Computed values

Ag in place of one Ti atom 1.3 Å below the Al-terminated γ-TiAl(110) surface, indices of the four-atom cell | r²SCAN+rVV10 on rescaled rev-vdW-DF2 geometries (remark: the same calculation in rev-vdW-DF2 missed its lab check on pure metals; the slab may have a lower magnetic state) | substitution energy (Ag taken from solid Ag, Ti returned to solid Ti): 0.81 eV | segregation energy (from the like site 4.2 Å deep, negative if this site is favored): -0.15 eV
bare TiN(100) versus amorphous HfO2 with 6.7 OH per nm², initial uptake of MoO2Cl2 after the inhibitor pyridine (100 Pa; a full layer wherever it stays), precursor at 10 Pa | transition-state theory on r²SCAN+rVV10 (no better than guessing on published processes) (remark: this method missed its lab check on sticking probabilities; first steps on ideal surfaces, not a film's selectivity; one patch of a glass that a learned potential made; the limits are for a further step that takes 1 s or no time; this approach missed its lab check on selectivity; uptake on TiN(100) is rough) | lower limit of log10 of the uptake rate on TiN(100) over that on HfO2 (400 °C): -4.3 | lower limit of log10 of the uptake rate on TiN(100) over that on HfO2 (550 °C): -6.8 | upper limit of log10 of the uptake rate on TiN(100) over that on HfO2 (400 °C): -0.8 | upper limit of log10 of the uptake rate on TiN(100) over that on HfO2 (550 °C): -1.4
SnMe(NMe2)3 adsorbed on hydroxylated α-Al2O3(0001), with 15.3 bridging OH per nm², molecular adsorbate, areal density 0.73 nm⁻² | rev-vdW-DF2//r²SCAN+rVV10 (remark: not checked against measurements) | adsorption energy (negative if bound): -1.01 eV
cleavage of fluorine from surface-bound AlH3F, with AlH3 and F both staying adsorbed, on Al3Ta(110) terminated by aluminum | harmonic transition-state theory on rev-vdW-DF2 (remark: this method missed its lab check on barriers; only an estimate, as no saddle converged) | log10 of the forward rate constant in s⁻¹ (200 °C): 10.7 | log10 of the forward rate constant in s⁻¹ (300 °C): 11.2 | log10 of the forward rate constant in s⁻¹ (400 °C): 11.5 | log10 of the backward rate constant in s⁻¹ (300 °C, per site at unit coverages): 11.1